First-principles data

Q: What does HISS give for a regular Si-Si bond with added F near the interface of SiO2 on relaxed Si0.25Ge0.75(001) (0.7 Å into the Si0.25Ge0.75 from interface 2) (remark: one site in one model; a metastable level in HSE06; the passivant doesn't stay bonded at the defect; the defect moves or rebonds away from this site; the same calculation in HSE06 missed its lab check)?
A: The transition level above valence band of Si0.25Ge0.75 (0/-1) is 0.19 eV.

Q: What does HISS give for a germanium vacancy in rutile germanium dioxide (#136) (net spin 2 μB at charge -2 and 1 μB at charge -3) (remark: such values missed their lab check)?
A: The relaxation energy (charge -2, from the geometry of charge -3) is 1.56 eV, the Huang Rhys factor (charge -2, from the geometry of charge -3) is 33, the effective phonon energy (charge -2, along the -2/-3 configuration coordinate) is 42 meV, the relaxation energy (charge -3, from the geometry of charge -2) is 1.68 eV, the Huang Rhys factor (charge -3, from the geometry of charge -2) is 32 and the effective phonon energy (charge -3, along the -2/-3 configuration coordinate) is 48 meV.

Task: estimate the r²SCAN result for diffusion of the Mg_Nb-V_Nb complex in niobium (Nb) (path: the lowest for long-range travel).
Answer: migration barrier 0.56 eV

Q: What does HSE give for F on O's site next to La on Zr's site in ZrSiO4 (I41/amd) (charge +1, spin 1/2, about C1 symmetry, nucleus: Si with 4 O at 1.61 to 1.66 Å, 2.87 Å from the atom with the most spin) (remark: the defect's images may have set the spin's place; the isotropic part lacks core polarization)?
A: The principal ²⁹Si hyperfine value (smallest in size) is 12.0 MHz, the principal ²⁹Si hyperfine value (middle in size) is 13.5 MHz and the principal ²⁹Si hyperfine value (largest in size) is 13.9 MHz.

Task: estimate the transition-state theory on PBEsol result for an isolated Sn atom adsorbed at the B-type ledge of Rh(111) (triangular microfacet geometry) (remark: the same calculation in r2SCAN+rVV10 missed its lab check on barriers).
Answer: rate per path of hopping along the step's foot (25 °C) 20000 s⁻¹, rate per path of hopping along the step's foot (100 °C) 790000 s⁻¹, rate per path of hopping along the step's foot (250 °C) 5.1e+07 s⁻¹ and rate per path of hopping along the step's foot (400 °C) 5.2e+08 s⁻¹

Q: What does r²SCAN on r²SCAN+rVV10 geometries give for an O atom (bonded to O and 3 Zr of the surface) of adsorbed atomic O on hydroxyl-covered monoclinic ZrO2(-111) with a bridging OH density of 4.5 × 10¹⁴ cm⁻² (coverage 0.75 per nm²) (remark: a bond of the surface opens; less sure, as electrons probably drifted into a level that the hole pulls down)?
A: The Bader charge of O (with the core hole, counting its charge) is -0.44 e and the adsorbate's gain of Bader electrons with the core hole (which overstates the charge transfer) is 0.70.

Q: What does r²SCAN give for AlAs (F-43m) with Te on 1.56% of the As sites (3.4×10²⁰ cm⁻³) (periodic array of neutral dopants, at the undoped r2SCAN lattice, no spin-orbit coupling) (remark: not checked against measurements)?
A: The band velocity relative to the undoped band's (corrected for the array's band folding, at the Fermi surface) is 1, the spectral weight kept by the unfolded band (at the Fermi surface) is 97 %, the share of the band on Te (at the Fermi surface) is 1.8 % and the share of the band on the replaced atom before doping (at the Fermi surface) is 0.7 %.

Q: What does r²SCAN give for the complex formed by aluminum incorporated on the silicon sublattice and a nitrogen vacancy in β-silicon nitride (#176) (on the N site with 3 Si neighbours at a mean 1.73 Å, net spin 0 μB at charge 0 and 1 μB at charge -1) (remark: such values missed their lab check)?
A: The emission width at 0 K (electron capture at charge 0) is 0.55 eV and the emission width at 0 K (hole capture at charge -1) is 0.53 eV.

Q: What does rev-vdW-DF2 give for the reaction Ni(CH2CHCH2)2* → Ni(CH2CHCH2)* + CH2CHCH2* on Si-terminated NiSi2(111) precovered with 15.6 Si per nm² (1.15 nm² cell) (remark: this method missed its lab check on clean surfaces' barriers)?
A: The activation barrier from the adsorbed reactant is 0.13 eV, the energy of the transition state relative to the gas-phase reactant is -1.85 eV and the energy of the transition state less that on the clean surface, both relative to the gas is 0.89 eV.

Task: estimate the DD-PBE0 on HSE06 geometries result for the complex formed by chlorine incorporated on the carbon sublattice and phosphorus incorporated on the silicon sublattice in 4H-silicon carbide (4H polytype, charge -1, spin 1/2, on the hexagonal site of C and the quasi-cubic site of Si, about C1 symmetry, nucleus: Si with 4 C at 1.88 to 1.89 Å, 2.68 Å from the atom with the most spin).
Answer: net spin on the atom (in its Voronoi cell) 0.058 electrons

Task: estimate the r²SCAN result for In on Ta's site in amorphous Ir45Ta55 (mean over sites) (remark: a learned potential made the glass).
Answer: Bader charge of In 0.08 e, Bader volume of In 15.9 Å³, magnetic moment of In 0 μB and distance from In to its nearest atom 2.67 Å

Q: What does HSE06-D3(BJ)//r²SCAN+rVV10 give for the reaction Mn(N2H4)2* + 2 Cl* → Mn vacancy + MnCl2(N2H4)2(g) at a top Mn atom (originally bonded to 5 Cl) on MnCl2(10-14) slab (1.58 nm² cell) (remark: not checked against measurements)?
A: The desorption energy of the etch product is 3.26 eV.

Q: What does ωB97M(2) with measured sublimation enthalpies and rev-vdW-DF2's formation energy of the solid give for the reaction TiCpCl3(g) + 2 SiHCl3(g) + 2 H2(g) → TiSi(s) + SiCl4(g) + CpH(g) + 5 HCl(g) (remark: the same calculation in ωB97M-V missed its lab check)?
A: The reaction enthalpy at 298 K is 4.39 eV.

Q: What does r²SCAN give for an O atom (neighbours Ga at 1.85 Å (which has 4 O), In at 2.10 Å (5 O), In at 2.18 Å (6 O); 3.98 Å from the defect) at an O vacancy (charge +2; the missing O was bonded to 3 Ga; nearest metals Ga at 2.0 Å, Ga at 2.2 Å, Ga at 2.3 Å, Ga at 3.2 Å and In at 3.5 Å) in amorphous In-Ga oxide (In:Ga = 1:1) (remark: such values missed their lab check; a learned potential made the glass)?
A: The quadrupole coupling C_Q of ¹⁷O is 6.37 MHz and the field-gradient asymmetry η is 0.36.

Q: What does LAK on r²SCAN geometries give for an O atom (bonded to 3 Ga at 1.85 to 1.93 Å) in amorphous In-Ga oxide (In:Ga = 1:2) (defect-free, quenched sample 5) (remark: such values missed their lab check; a learned potential made the glass)?
A: The quadrupole coupling C_Q of ¹⁷O is 3.93 MHz.

Task: estimate the rev-vdW-DF2//r²SCAN+rVV10 result for the reaction N2H4(g) → NH2* + NH2* (dissociative adsorption; NH2 goes to the Ga atom and NH2 to the N atom) at two top atoms that face each other across a trough (bare Ga and bare N) on clean GaN (10-10) facet (1.32 nm² cell) (remark: r2SCAN+rVV10 missed its lab check on barriers).
Answer: activation barrier (from the adsorbed state) 2.33 eV, transition-state energy (relative to the separated reactants) 0.32 eV and reverse barrier 1.88 eV

Task: estimate the harmonic transition-state theory on r²SCAN+rVV10//rev-vdW-DF2 result for the reaction RuH(PF3)* → Ru(PF3)* + H* on Al/Ru-terminated RuAl(110) (remark: the same calculation in rev-vdW-DF2 missed its lab check on barriers; a ligand is bound by another atom than usual; the barrier may be far too high, as the path may not begin at the reactant's lowest pose; the slab's lower magnetic state isn't used).
Answer: log10 of the forward rate constant in s⁻¹ (200 °C) 6.9, log10 of the forward rate constant in s⁻¹ (300 °C) 8.1 and log10 of the forward rate constant in s⁻¹ (400 °C) 9.0

Task: estimate the rev-vdW-DF2//r²SCAN+rVV10 result for the reaction ZrBr3* + F* → ZrFBr3(g) at the added Zr atom (originally bonded to 6 F) on β-ZrF4(100) with one ZrF4 adunit (1.54 nm² cell) (remark: not checked against measurements; a state may be metastable).
Answer: desorption energy of the etch product 1.16 eV

Q: What does r²SCAN+rVV10 on rev-vdW-DF2 geometries give for an ordered monolayer of the carboxylic acid C12H24O3 (R-COOH → RCOO* + ½ H2, R = 11-hydroxyundecyl) on bare Al(111) (4.84 molecules per nm², 1 per cell) (remark: not checked against measurements; a thicker slab binds a little more weakly)?
A: The reaction energy per molecule (from the uncoated surface and the gas, negative if favourable) is -2.72 eV.

Q: What does HSE06+rVV10 on r²SCAN+rVV10 geometries give for one Ta atom on free-standing pristine monolayer 1H-MoS2, at 2% biaxial tension (remark: the same calculation in r2SCAN+rVV10 missed its lab check)?
A: The energy relative to the free atom (at the transition state for passing through) is -3.56 eV.

Task: estimate the RPBE//r²SCAN+rVV10 result for the reaction O-WCl4* + N2H4 → O-WCl3(NHNH2)* + HCl (co-reactant's ligand exchange; following O-H* + WCl5 → O-WCl4* + HCl; the grafted W is bonded to one O and one OH of the surface) on hydroxylated (101) surface of α-cristobalite SiO2, 4.9 OH nm⁻², all single silanols (1.63 nm² cell) (remark: r2SCAN+rVV10 missed its lab check on barriers; the saddle may be that of another motion).
Answer: activation barrier (from the adsorbed state) 1.32 eV and transition-state energy (relative to the separated reactants) 0.11 eV

Q: What does r²SCAN with semicore states give for an O atom (bonded to 2 In and 1 Ga at 1.83 to 2.20 Å) in amorphous indium gallium zinc oxide with an atomic ratio of In:Ga:Zn = 3:2:1 (defect-free, quenched sample 8) (remark: such values missed their lab check; a learned potential made the glass)?
A: The quadrupole coupling C_Q of ¹⁷O is 4.60 MHz.

Task: estimate the optB88-vdW on rev-vdW-DF2 geometries result for an ordered monolayer of the sulfonic acid C8H18O3S (R-SO3H → RSO3* + ½ H2, R = octyl) on pristine TiN(100) (3.2 molecules per nm², 2 per cell) (remark: not checked against measurements).
Answer: reaction energy per molecule (from the uncoated surface and the gas, negative if favourable) -3.71 eV

Task: estimate the r²SCAN molecular dynamics result for the recoil ejection of GeBr from the surface of clean Ge(100)-p(2×2) buckled-dimer surface after addition of 0.8 HBr per nm² (kick along the outward normal to the group GeBr as a whole, which has 3 Ge-Ge bonds to the surface and whose Ge lies 2.23 Å below the highest atom, 1.28 nm² cell at 0 K, one trajectory after a recoil of 7.327 eV).
Answer: magnetic moment within the GeBr's atomic spheres (at 181.19 fs) 0.24 μB, magnetic moment within the GeBr's atomic spheres (at 225.19 fs) 0.35 μB and magnetic moment within the GeBr's atomic spheres (at 275.79 fs) 0.36 μB